Simulation summary

Formula, Symmetry, Method, Remark, Net moment [μB/atom]
Cs2NaGdH2F4, P-3m1, HSE06, the magnetic order is undecided, 0.70